DFT results

## cubic ZrN (zirconium(III) nitride) (space group No. 225), fully relaxed (110)[001] shear deformation
r²SCAN results
distance between the Zr-N neighbours that the load stretches most (at 17.5% shear strain): 2.309 Å
distance between the Zr-N neighbours that the load stretches most (at 21% shear strain): 2.318 Å
distance between the Zr-N neighbours that the load stretches most (at 24.5% shear strain): 2.328 Å
distance between the Zr-N neighbours that the load stretches most (at 28% shear strain): 2.342 Å
distance between the Zr-N neighbours that the load stretches most (at 31.5% shear strain): 2.359 Å